Calculated properties

Crystal	Space group	Case	Functional	Remark	Result
the reaction MoF* → Mo* + F* on Mo(110) precovered with 8.9 C per nm²	-	1.12 nm² cell	r2SCAN+rVV10//rev-vdW-DF2	the same calculation in rev-vdW-DF2 missed its lab check on clean surfaces' barriers; the surface itself rearranges; the layer rearranges into a lower form than its reference; the layer has a lower arrangement that the search missed; the barrier may be too high, as the path starts above the reactants' lowest state; the layer rearranges into a higher form than its reference, and a lower one may exist; may include a further rebuilding of the surface; the barrier may be too low, as DFT didn't follow the whole path	reverse activation barrier from the separately adsorbed products 1.34 eV
MoSi2	I4/mmm	structure type C11b, shear plane (110), shear direction [1-11], hydrostatic tension held at 2 GPa, other stresses relaxed, hydrostatic state taken as zero stress and strain	r²SCAN	-	strain enthalpy (at 21% shear strain) 305.3 meV/atom; strain enthalpy (at 24.5% shear strain) 393.1 meV/atom; strain enthalpy (at 28% shear strain) 481.6 meV/atom; strain enthalpy (at 31.5% shear strain) 565.3 meV/atom
amorphous In-Ga-Zn oxide (In:Ga:Zn = 10:1:1)	-	O atom (bonded to 2 In and 1 Ga at 1.92 to 2.11 Å), defect-free, quenched sample 2	r²SCAN	such values missed their lab check; a learned potential made the glass	quadrupole coupling C_Q of ¹⁷O 3.33 MHz; field-gradient asymmetry η 0.52
single interstitial Ag atom in a-Na2Si2O5	-	charge state +1, averaged over the lowest-energy site in each cell	r²SCAN	a learned potential made the glass	Bader charge of Ag 0.57 e; net spin moment 0 μB
(Gd_Hf, V_O) defect pair at the 180° domain wall parallel to (010) in the polar orthorhombic Pca2₁ phase of HfO2	-	Pbca-type DW (tetragonal-mode reversal, no polar-layer shift), charge state +1, complex at (0, 0, 0) and (0.25, -0.25, -0.25) of the nonpolar parent, 3-coordinate O site, 53 Å² of DW per complex, DW migration with O crossing the cation plane	PBEsol on r2SCAN+rVV10 geometries	not checked against measurements	barrier for the same area of wall without the defect 0.806 eV
Cu monomer on a monolayer of Au strained pseudomorphically to Ru(0001)	-	-	transition-state theory on RPBE with r2SCAN+rVV10's prefactor	not checked against measurements; the added element's arrangement is assumed; only a scale, as the barrier is under 3 kT	rate per path of hopping in the easiest direction (25 °C) 3.4e+11 s⁻¹; rate per path of hopping in the easiest direction (100 °C) 4.9e+11 s⁻¹; rate per path of hopping in the easiest direction (250 °C) 7.4e+11 s⁻¹; rate per path of hopping in the easiest direction (400 °C) 9.4e+11 s⁻¹
ZnO	-	Zr dopant on a Zn site (Zr_Zn), in the q = +2 charge state	HSE	-	distance from Zr to O (the 3 nearest O) 1.97 Å; stretching force constant between Zr and O (the 3 nearest O) 16.0 eV/Å²; distance from Zr to O (the 4th nearest O) 1.99 Å; stretching force constant between Zr and O (the 4th nearest O) 14.8 eV/Å²
aqueous Ge–O cleavage reaction between NH2OH (reacting at its O site) and Ge(OH)3-OGe(OH)3 (a molecular model of GeO2)	-	extra explicit waters: 3, etchant: 1 M, mechanism: associative, path: alternative to the lowest found	ωB97M-V/SMD//B3LYP-D4	this method missed its lab check	Gibbs energy barrier at 25 °C (largest rise from the reactants or any minimum reached first) 59.1 kJ/mol
CH2 adsorbed on hydroxylated monoclinic HfO2(-111) with 2.3 × 10¹⁴ terminal and 2.3 × 10¹⁴ bridging OH per cm²	-	coverage 0.76 per nm², reacted: CH3 (with H from the surface, on O)	r2SCAN+rVV10	not checked against measurements; other products may be lower	reactive adsorption energy from the gas (negative if exothermic) -3.78 eV
vacancy-compensated Gd-doped Pca2₁ HfO2, Gd on 6.25% of cation sites and vacancies on 1.56% of O sites	-	(001) thin film under -1% epitaxial strain, equal biaxial, one Hf30Gd2O63 SQS supercell, single-domain, Cartesian 1 along the longest lattice vector of the polar cell, 3 along +P with fluorite as the zero of polarization	r2SCAN+rVV10	-	clamped-ion piezoelectric constant e33 0.60 C/m²; internal-strain part of the piezoelectric constant e33 -1.78 C/m²; clamped-ion elastic constant C33 452 GPa
Rh-for-W substitution in amorphous W50Si20N30	-	site average	RPBE on r2SCAN geometries	not checked against measurements; a learned potential made the glass; sites were chosen for an easy hop of the host's atom	binding energy to a neighbouring W vacancy (positive if they attract) 0.27 eV; activation energy of the vacancy hop relative to W's own (barrier difference less binding) -0.91 eV
an antiparallel bilayer of PtSe2 in AbC AcB stacking	-	under a vertical pressure of 1 GPa, sites lettered from the bottom, anions in capitals	rev-vdW-DF2	not checked against measurements; sensitive to the choice of valence shells	interlayer spacing between the facing atomic planes 2.684 Å
OH/H-terminated Si(100)-(2×1) (one of each per dimer, all OH on the same side of the dimer row)	-	C atom (in a molecule with no bond to the surface; bonded to 2 H, O and C) of intact adsorbed EtOH, coverage = 0.85/nm2	r2SCAN on r2SCAN+rVV10 geometries	-	Bader charge of C (ground state) 0.53 e; Bader charge of C (with the core hole, counting its charge) -0.59 e; adsorbate's gain of Bader electrons with the core hole (which overstates the charge transfer) 0.08
F-terminated amorphous Al2O3 (7.2 F nm⁻²)	-	surface F atom (bonded to Al; 0.4 Å above the adsorbate-free surface's top heavy atom) beside intact adsorbed ClF3, coverage = 0.90/nm2	HSE06 ΔSCF on r2SCAN+rVV10 geometries	its lab check passed, but had no case like this; one small patch, and a learned potential made the glass; the surface is metastable, as it has a lower form; partly dissociated, with a bond stretched by over 18%; a bond of the surface opens	core-level F 1s binding energy (from the vacuum level of the adsorbate-free surface, calibrated to one measured line) 692.13 eV
gas-phase dissociative electron attachment e⁻ + BH2(NHtBu) → BH2 + NHtBu⁻	-	-	r2SCAN-D4//ωB97X-D3(BJ)	not checked against measurements	thermochemical threshold energy at 0 K 4.91 eV
β-Ga2O3	-	Si–N defect pair (Si_Ga–N_O), charge 0, on the O site with 4 Ga at 1.87 to 2.07 Å and the Ga site with 4 O at 1.84 to 1.87 Å, atom: N with 1 Si at 1.70 Å and 3 Ga at 1.98 to 2.05 Å, part of the defect	HSE06 ΔSCF on r2SCAN geometries	such values missed their lab check	core-level N 1s binding-energy shift (relative to N on O's site at charge -1) 0.67 eV
rutile TiO2	P42/mnm	Fe dopant on a Ti site (Fe_Ti), charge +1, spin 3/2, about C2v symmetry, nucleus: O with 1 Fe at 1.85 Å and 2 Ti at 1.98 to 2.07 Å, 1.85 Å from the atom with the most spin, mean of 4 alike	HSE	this charge is never the stable one; the ground state is unsure	principal ¹⁷O hyperfine value (smallest in size) 7.09 MHz; principal ¹⁷O hyperfine value (middle in size) -7.74 MHz; principal ¹⁷O hyperfine value (largest in size) -13.8 MHz; core-polarization part of the isotropic ¹⁷O hyperfine coupling 1.26 MHz
CaAg2Ge2	I4/mmm	-	r2SCAN + SOC	not checked against measurements	product ρλ of resistivity and mean free path (constant mean free path, along a) 18.6 ×10⁻¹⁶ Ω m²; product ρλ of resistivity and mean free path (constant mean free path, along c) 11.8 ×10⁻¹⁶ Ω m²; product ρλ of resistivity and mean free path (constant mean free path, averaged over directions) 15.6 ×10⁻¹⁶ Ω m²
Cl substituting for Si at the Σ9 (221)[1-10] symmetric tilt grain boundary in fluorite CoSi2	-	one solute atom per 1.27 nm²	GGA-PBEsol	not checked against measurements	Rice-Wang change in the work of separation per solute atom (negative if embrittling) (solute at its most stable site on either fracture surface) -2.39 eV
quartz-type GeO2	-	oxygen divacancy (V_O–V_O), charge -1, spin 1/2, about C2 symmetry, nucleus: Ge with 3 O at 1.80 to 1.82 Å, 2.74 Å from the atom with the most spin, mean of 2 alike	HSE	the isotropic part lacks core polarization	principal ⁷³Ge hyperfine value (smallest in size) -416 MHz; principal ⁷³Ge hyperfine value (middle in size) -417 MHz; principal ⁷³Ge hyperfine value (largest in size) -435 MHz
Pca2₁ ZrO2	-	(111) layer strained biaxially by +1%, no domain walls, long axis as 1 and polarization direction as 3, fluorite taken as the nonpolar reference	r2SCAN+rVV10	not checked against measurements	piezoelectric constant e33 -1.57 C/m²; piezoelectric constant e31 -2.03 C/m²; piezoelectric constant e32 -1.96 C/m²; piezoelectric constant e15 -0.32 C/m²; piezoelectric constant e24 0.74 C/m²
low-density non-crystalline InGaZnO4 (mass density 5.24 g/cm³)	-	O atom (bonded to 1 In, 1 Ga and 2 Zn; 2.54 Å from the defect) at an O vacancy holding two H (charge +2; as one H on metal and a hydroxyl; the missing O was bonded to 2 Ga and 1 Zn; nearest metals Ga at 1.8 Å, Zn at 2.0 Å, Ga at 2.7 Å, Zn at 3.1 Å and Zn at 3.6 Å)	HSE06 on r2SCAN geometries	such values missed their lab check; a learned potential made the glass	quadrupole coupling C_Q of ¹⁷O 1.12 MHz
TiC	Fm-3m	hydrogen trapped by the carbon vacancy, H adjacent to 6 Ti, relative to the defect-free crystal and gas-phase H2, pure C as reservoir for the removed C	PBEsol on rescaled r2SCAN geometries	not checked against measurements	solution energy (without zero-point energy) -0.38 eV; solution energy (with zero-point energy from r2SCAN) -0.36 eV
amorphous oxide with a metal composition of In:Ga:Zn = 1:1:4	-	O atom (bonded to 1 In and 3 Zn; 3.44 Å from the defect) at interstitial H (charge +1; as a hydroxyl; nearest metals Zn at 2.5 Å, Zn at 2.5 Å, Zn at 2.6 Å, Zn at 2.7 Å and Ga at 3.2 Å)	r²SCAN	not checked against measurements; a learned potential made the glass; without the cell's charged background, about 0.2 eV higher per unit of positive charge; with the core hole its sign may differ	initial-state O 1s binding-energy shift (relative to its element's mean in the defect-free film) 0.11 eV; initial-state O 1s binding-energy shift (relative to the same atom without the defect) 0.33 eV
4H-SiC(0001) surface with one OH group bonded to each topmost Si	-	reaction OH* + aniline → NHPh* + H2O, in-plane cell area 0.98 nm²	r2SCAN+rVV10	not checked against measurements; on the hexagonally stacked one of this polytype's two terraces	reaction energy (from the separated reactants to the adsorbed products) 0.70 eV; reaction energy (from the separated reactants to the separated products) 1.30 eV; reaction energy (from the separated reactants to the separated products, with the surface annealed) 1.18 eV; desorption energy of the gaseous product 0.60 eV
the reaction SiH4* → SiH3* + H* on Cu(111)	-	-	RPBE//rev-vdW-DF2	-	energy of the transition state relative to the gas-phase reactant 0.40 eV
gas-phase dissociative ionization e⁻ + SeCl(NHMe) → SeCl + NHMe⁺ (rearranged) + 2 e⁻	-	-	r2SCAN-D4//ωB97X-D3(BJ)	not checked against measurements	thermochemical threshold energy at 0 K 8.55 eV
perovskite-type SrTiO3 with 2 Er on the Ti sublattice and 1 vacancy on the O sublattice per 4 formula units	-	lowest-energy configuration found, zero stress, space group Pm, pseudocubic axes with a ≤ b ≤ c	LDA	not checked against measurements	lattice constant a 3.982 Å; lattice constant b 3.998 Å; lattice constant c 4.148 Å; volume per formula unit 66.03 Å³; mean bond angle at the anions that join octahedra 154.2 degrees; largest deviation of a cell angle from 90° 0.2 degrees
NaCl-type AlN with Y substituting 41.7% of the cations	-	stress-free, Al28Y20N48 SQS supercell, one configuration	r2SCAN+rVV10	-	effective coordination number of Al 4.5; mean bond length of Al 2.011 Å; effective coordination number of Y 5.6; mean bond length of Y 2.344 Å; effective coordination number of N 4.2; mean bond length of N 2.096 Å
C at an interstitial site near the interface between (11-20)-oriented 4H-SiC and its SiO2 overlayer	-	in SiO2 (amorphous), d = 4.7 Å from interface 1, bonded neighbours 2 O + 1 Si and 1 O + 2 Si in charge states +2 and -2, respectively	HSE	one site in one model	net spin moment (charge state -2) 0.00 μB; length of the C atom's shortest bond, to O (charge state -2) 1.464 Å; intrinsic atomic orbital (IAO) charge of the C atom (charge state -2) -0.88 e
gaseous TaCl2(NH2)	-	name: amidodichlorotantalum	ωB97M-V//ωB97X-D3(BJ)	a ground state's spin is unsure; spin-contaminated	ground-state spin multiplicity 1
amorphous SiO2 surface bearing 4.1 OH groups per nm²	-	reaction Ru(tmm)(CO)3 → Ru(tmm)(CO)2* + CO (Ru(tmm)(CO)3 = tricarbonyl(trimethylenemethane)ruthenium) at a full inhibitor layer of butanoic acid (bound by nPrCOOH + OH* → C4H7O2* + H2O; 3.4 per nm²), less one molecule per cell,, in-plane cell area 1.45 nm²	ωB97M-V//r2SCAN+rVV10	not checked against measurements; an unconfirmed saddle; one patch of a glass that a learned potential made; the slab has a lower form	transition-state energy (relative to the separated reactants) 0.87 eV; activation barrier (from the adsorbed state) 1.53 eV; shift of the transition-state energy by the inhibitor (inhibited less uninhibited surface, each at its best site) 0.03 eV